First-principles data

DFT (r2SCAN) run on Ge/Si0.25Ge0.75(001) heterojunction with an interfacial Ge or Si atom replaced by Al, 0.79×10¹⁴/cm² (remark: the alloy is an ordered stand-in) finished: segregation energy (from the interior of Si0.25Ge0.75) = -0.13 eV, segregation energy (from the interior of Ge) = 0.03 eV
r²SCAN with HSE06 band edges run on HfSi on AlP(001) (remark: this method failed a lab check: a barrier's change between two contacts on one III–V crystal; this method failed a lab check: a barrier's change between two nitrides or other such compounds on Si or Ge) finished: electron barrier = 0.26 eV, hole barrier = 1.99 eV
r²SCAN+rVV10 with HSE06 band edges run on tetragonal CoGa3(001)/orthorhombic In4Te3(010) interface (remark: this method failed a lab check: a barrier's change between two metals on one substrate) finished: electron barrier = 0.24 eV, hole barrier = 0.22 eV
r²SCAN+rVV10 run on wolframite NiWO4(010)/rhombohedral NiTiO3(0001) finished: work of separation = 0.91 J/m², shortest distance across = 2.00 Å, interface dipole = 0.19 eV
r²SCAN+rVV10 with HSE06 band edges run on hexagonal CuI(11-20)/cubic Lu2O3(100) junction finished: valence offset (film less substrate) = 1.77 eV, conduction offset (film less substrate) = -1.35 eV
r²SCAN+rVV10 run on tetragonal TiGa3(101)/tetragonal Sr4P2O(001) finished: shortest distance across = 2.31 Å, interface dipole = 2.17 eV
r²SCAN+rVV10 run on tetragonal GeO2(100)/rhombohedral MgPdF6(11-20) finished: work of separation = 0.53 J/m², shortest distance across = 1.96 Å, interface dipole = -0.19 eV
r²SCAN+rVV10 with HSE06 band edges run on body-centered tetragonal In(110)/wurtzite-derived Mg2PN3(100) interface (remark: this method failed a lab check: a barrier's change between two metals on one substrate) finished: electron barrier = 3.10 eV, hole barrier = 2.05 eV